Computed values

Au_i in alpha-Al2O3 (charge 0, spin 1/2, about C1 symmetry, nucleus: Au with 3 O at 2.13 to 2.23 Å and 4 Al at 2.28 to 2.41 Å, part of the defect and with the most spin) was studied in HSE06 (remark: transition-metal guests' couplings missed their lab check; this charge is never the stable one), where its principal ¹⁹⁷Au hyperfine value (smallest in size) equals 1856 MHz, its principal ¹⁹⁷Au hyperfine value (middle in size) equals 1858 MHz, its principal ¹⁹⁷Au hyperfine value (largest in size) equals 1864 MHz and its core-polarization part of the isotropic ¹⁹⁷Au hyperfine coupling equals 10.7 MHz. Within HSE06, Au_Hf in HfZrO4 (Pc) (polar orthorhombic phase, Hf and Zr in alternate (001) planes, charge -2, spin 1/2, about C1 symmetry, nucleus: Au with 4 O at 2.09 to 2.24 Å, part of the defect and with the most spin) (remark: transition-metal guests' couplings missed their lab check; the orbital term is left out, and may be large) is found to have a principal ¹⁹⁷Au hyperfine value (smallest in size) of -173 MHz, a principal ¹⁹⁷Au hyperfine value (middle in size) of -177 MHz, a principal ¹⁹⁷Au hyperfine value (largest in size) of -253 MHz and a core-polarization part of the isotropic ¹⁹⁷Au hyperfine coupling of -102 MHz. Au_Si in 3C-SiC (3C polytype, charge +2, spin 1/2, about C3v symmetry, nucleus: Au with 4 C at 2.09 to 2.10 Å, part of the defect, 2.1 Å from the atom with the most spin) was studied in HSE06 (remark: transition-metal guests' couplings missed their lab check; the orbital term is left out, and may be large), where its principal ¹⁹⁷Au hyperfine value (smallest in size) equals -26.6 MHz, its principal ¹⁹⁷Au hyperfine value (middle in size) equals -98.6 MHz, its principal ¹⁹⁷Au hyperfine value (largest in size) equals -98.6 MHz and its core-polarization part of the isotropic ¹⁹⁷Au hyperfine coupling equals -12.6 MHz. The Au_Si-Mn_i associate in diamond cubic Si (charge 0, spin 2, about Cs symmetry, nucleus: Au with 4 Si at 2.33 to 2.47 Å and 1 Mn at 2.54 Å, part of the defect, 2.54 Å from the atom with the most spin) was studied in HSE06 (remark: transition-metal guests' couplings missed their lab check; sensitive to the k-mesh; rough, as it's sensitive to the k-mesh; the orbital term is left out, and may be large), where its principal ¹⁹⁷Au hyperfine value (smallest in size) equals 0.12 MHz, its principal ¹⁹⁷Au hyperfine value (middle in size) equals 8.47 MHz, its principal ¹⁹⁷Au hyperfine value (largest in size) equals 12.0 MHz and its core-polarization part of the isotropic ¹⁹⁷Au hyperfine coupling equals 1.03 MHz.